Calculated properties

Ga2Sn2Bi (space group I4/mmm)
functional: DFT-PBEsol
incompressibility: 55 GPa

tetragonal PdRbCsH4 (space group I-4m2)
functional: DFT-HSE06
incompressibility: 12 GPa

monoclinic PdTi2Hf4Sb (space group Pm)
functional: PET-OMat-S (machine-learned potential)
incompressibility: 113 GPa

monoclinic Pt2Hf3Se10 (space group C2/m)
functional: PET-MAD-S 1.6+D3(BJ) (machine-learned potential)
incompressibility: 31 GPa

monoclinic GaInAg2GeO6 (space group C2)
functional: DFT-r2SCAN
incompressibility: 107 GPa

monoclinic ordered CaSn0.5Si0.5O3 (space group C2/m)
functional: B3LYP
incompressibility: 162 GPa

SrNb2O6 (space group P-31m)
functional: MACE-MPA-0 (machine-learned potential)
incompressibility: 95 GPa

hexagonal AuPd2Y3Mg3 (space group P-62m)
functional: PET-MAD-S 1.6 (machine-learned potential)
incompressibility: 68 GPa

orthorhombic Ni3Pd3Co (space group Imm2)
functional: EAM (force field)
incompressibility: 160 GPa

orthorhombic Al4YMg (space group Immm)
functional: DFT-PBEsol
incompressibility: 68 GPa

trigonal ordered Hg0.5Zn0.5Te (space group P3m1)
functional: MACE-MPA-0 (machine-learned potential)
incompressibility: 39 GPa

tetragonal CoFeTa4 (space group I422)
functional: DFT-PBEsol
incompressibility: 238 GPa